DFT results

Compound & System & Functional & Remark & Result \\
\hline
the gas-phase reaction Zr(MeCp)(OMe)3 → Zr(MeCp)(OMe)2 + OMe & - & CCSD(T)//PBE0-D3(BJ) & not checked against measurements & bond strength as the dissociation enthalpy at T = 298 K 447.3 kJ/mol \\
gas-phase reaction MoCl3 → MoCl2 + Cl & - & ωB97M-V//PBE0-D3(BJ) & - & bond strength as the dissociation enthalpy at T = 298 K 383.2 kJ/mol; G(products) − G(reactants) at 298 K and 1 bar 343 kJ/mol; G(products) − G(reactants) at 500 K and 1 bar 315 kJ/mol; G(products) − G(reactants) at 700 K and 1 bar 287 kJ/mol \\
gas-phase reaction GaCl2(NCO) → GaCl2 + NCO & - & ωB97M-V//PBE0-D3(BJ) & not checked against measurements & bond strength as the dissociation enthalpy at T = 298 K 395.4 kJ/mol; G(products) − G(reactants) at 298 K and 1 bar 348 kJ/mol; G(products) − G(reactants) at 500 K and 1 bar 313 kJ/mol; G(products) − G(reactants) at 700 K and 1 bar 279 kJ/mol \\
gas-phase reaction LuMe3 → LuMe2 + Me & - & CCSD(T)//PBE0-D3(BJ) & not checked against measurements & bond strength as the dissociation enthalpy at T = 298 K 275.5 kJ/mol \\
gas-phase reaction Al(EtCp)3 → Al(EtCp)2 + EtCp & - & r2SCAN-D4//PBE0-D3(BJ) & not checked against measurements & bond strength as the dissociation enthalpy at T = 298 K 254.5 kJ/mol \\
gas-phase reaction Mn(CO)5 → Mn(CO)4 + CO & - & r2SCAN-D4//PBE0-D3(BJ) & this method missed its lab check; a ground state's spin is unsure & bond strength as the dissociation enthalpy at T = 298 K 200.2 kJ/mol \\
gas-phase reaction MoMe5 → MoMe4 + Me & - & PBE0-D3(BJ) & - & bond strength as the dissociation enthalpy at T = 298 K 123.1 kJ/mol; reaction entropy change at 298 K, 1 bar 153 J/(mol K) \\
the gas-phase reaction ZrEtCl3 → ZrCl3 + Et & - & r2SCAN-D4//PBE0-D3(BJ) & not checked against measurements & bond strength as the dissociation enthalpy at T = 298 K 257.8 kJ/mol \\
gas-phase reaction Ca(OtBu)2 → Ca(OtBu) + OtBu & - & ωB97M-V//PBE0-D3(BJ) & not checked against measurements & bond strength as the dissociation enthalpy at T = 298 K 410.0 kJ/mol; G(products) − G(reactants) at 298 K and 1 bar 364 kJ/mol; G(products) − G(reactants) at 500 K and 1 bar 330 kJ/mol; G(products) − G(reactants) at 700 K and 1 bar 295 kJ/mol \\
the gas-phase reaction SiF4(NHMe2) → SiF4 + HNMe2 & - & ωB97M(2)//PBE0-D3(BJ) & not checked against measurements & bond strength as the dissociation enthalpy at T = 298 K 53.3 kJ/mol \\
gas-phase reaction SnCl4(NH3) → SnCl4 + NH3 & - & CCSD(T)//PBE0-D3(BJ) & not checked against measurements & bond strength as the dissociation enthalpy at T = 298 K 57.2 kJ/mol \\
the gas-phase reaction Hf(SMe)4 → Hf(SMe)3 + SMe & - & ωB97M-V//PBE0-D3(BJ) & not checked against measurements & bond strength as the dissociation enthalpy at T = 298 K 382.2 kJ/mol; G(products) − G(reactants) at 298 K and 1 bar 331 kJ/mol; G(products) − G(reactants) at 500 K and 1 bar 294 kJ/mol; G(products) − G(reactants) at 700 K and 1 bar 257 kJ/mol \\
gas-phase reaction SF6 → SF5 + F & - & PBE0-D3(BJ) & not checked against measurements & bond strength as the dissociation enthalpy at T = 298 K 407.3 kJ/mol; reaction entropy change at 298 K, 1 bar 175 J/(mol K) \\
the gas-phase reaction SiMe4 → SiMe3 + Me & - & ωB97M(2)//PBE0-D3(BJ) & - & bond strength as the dissociation enthalpy at T = 298 K 393.4 kJ/mol \\
gas-phase reaction TaF5(C2H4) → TaF5 + C2H4 & - & ωB97M(2)//PBE0-D3(BJ) & not checked against measurements & bond strength as the dissociation enthalpy at T = 298 K 43.5 kJ/mol \\
gas-phase reaction TiMeCl3 → TiMeCl2 + Cl & - & PBE0-D3(BJ) & - & bond strength as the dissociation enthalpy at T = 298 K 405.6 kJ/mol; reaction entropy change at 298 K, 1 bar 152 J/(mol K) \\
gas-phase reaction AsMe2(OiPr) → AsMe2 + OiPr & - & PBE0-D3(BJ) & not checked against measurements & bond strength as the dissociation enthalpy at T = 298 K 290.1 kJ/mol; reaction entropy change at 298 K, 1 bar 181 J/(mol K) \\
the gas-phase reaction Li(nacnac) → Li + nacnac & nacnac: N,N'-dimethyl-2,4-pentanediiminato & ωB97M-V//PBE0-D3(BJ) & not checked against measurements & bond strength as the dissociation enthalpy at T = 298 K 397.8 kJ/mol; G(products) − G(reactants) at 298 K and 1 bar 353 kJ/mol; G(products) − G(reactants) at 500 K and 1 bar 323 kJ/mol; G(products) − G(reactants) at 700 K and 1 bar 294 kJ/mol \\
gas-phase reaction ReCp(CO)3 → ReCp(CO)2 + CO & - & r2SCAN-D4//PBE0-D3(BJ) & not checked against measurements & bond strength as the dissociation enthalpy at T = 298 K 311.3 kJ/mol \\
gas-phase reaction Ti(NMe2)4 → Ti(NMe2)3 + NMe2 & - & ωB97M(2)//PBE0-D3(BJ) & not checked against measurements & bond strength as the dissociation enthalpy at T = 298 K 342.7 kJ/mol \\
gas-phase reaction HfCl3(hmds) → HfCl3 + hmds & hmds: bis(trimethylsilyl)amido & r2SCAN-D4//PBE0-D3(BJ) & not checked against measurements & bond strength as the dissociation enthalpy at T = 298 K 454.1 kJ/mol \\
gas-phase reaction As(CF3)3 → As(CF3)2 + CF3 & - & CCSD(T)//PBE0-D3(BJ) & - & bond strength as the dissociation enthalpy at T = 298 K 255.3 kJ/mol \\
gas-phase reaction WCl5(SMe) → WCl5 + SMe & - & ωB97M-V//PBE0-D3(BJ) & not checked against measurements; unsure, as CCSD(T) disagrees; spin-orbit coupling is treated only roughly & bond strength as the dissociation enthalpy at T = 298 K 110.2 kJ/mol; G(products) − G(reactants) at 298 K and 1 bar 61 kJ/mol; G(products) − G(reactants) at 500 K and 1 bar 28 kJ/mol; G(products) − G(reactants) at 700 K and 1 bar -5 kJ/mol \\
gas-phase reaction BiHMe2 → BiMe2 + H & - & ωB97M-V//PBE0-D3(BJ) & not checked against measurements & bond strength as the dissociation enthalpy at T = 298 K 245.5 kJ/mol; G(products) − G(reactants) at 298 K and 1 bar 212 kJ/mol; G(products) − G(reactants) at 500 K and 1 bar 190 kJ/mol; G(products) − G(reactants) at 700 K and 1 bar 166 kJ/mol \\